Computed values

- CuTi4Zn (space group P4/mmm), (110) slab, t_film = 4.1 Å: optPBE-vdW density of states within about 0.2 eV of the Fermi level 1.544 states/eV per atom
- AlPtY2 (space group P4/mmm), (110) slab, t_film = 5.0 Å: r2SCAN density of states within about 0.2 eV of the Fermi level 1.171 states/eV per atom
- AlCuIrNi, (110) film, ~8 Å thick, outermost Al replaced by Ga: PBEsol density of states within about 0.2 eV of the Fermi level 0.738 states/eV per atom
- PtAl3 (space group Pnma), (110) surface, 7.6 Å film: r2SCAN+rVV10 density of states within about 0.2 eV of the Fermi level 0.356 states/eV per atom
- Ag2Au5In3 (space group C2/c), (001) slab, t_film = 5.2 Å: r2SCAN (remark: doubtful) density of states within about 0.2 eV of the Fermi level 0.301 states/eV per atom
- TaNb5W2 (space group I4/mmm), (100) surface, 6.9 Å film: HSE06 density of states within about 0.2 eV of the Fermi level 0.895 states/eV per atom
- CaCu2Mg2, (010) film, around 9 Å in thickness, indices relative to the ordered structure's axes, outermost Mg exchanged for Cd: PBEsol (remark: doubtful) density of states within about 0.2 eV of the Fermi level 0.519 states/eV per atom
- Fe4Co3 (space group R-3m), (10-11) surface, 10.1 Å film: PBEsol density of states within about 0.2 eV of the Fermi level 0.714 states/eV per atom, spin polarisation near the Fermi level -58.28 %, largest spin moment on one atom 2.936 μB
- Mg5NiZn4 (space group P4/mmm), (110) slab, t_film = 9.0 Å: PBEsol density of states within about 0.2 eV of the Fermi level 0.396 states/eV per atom
- B4FeTa (space group P6/mmm), (11-20) slab, t_film = 7.7 Å: r2SCAN+rVV10 (remark: doubtful: the cells may be in different spin or electronic states, so their differences needn't come from the stated change) density of states within about 0.2 eV of the Fermi level 0.323 states/eV per atom
- S2SeY4 (space group R-3m), (10-11) slab, t_film = 6.6 Å: r2SCAN+D3(BJ) density of states within about 0.2 eV of the Fermi level 0.861 states/eV per atom
- Mo3Nb (space group R-3m), (0001) slab, t_film = 5.5 Å: optB88-vdW density of states within about 0.2 eV of the Fermi level 1.131 states/eV per atom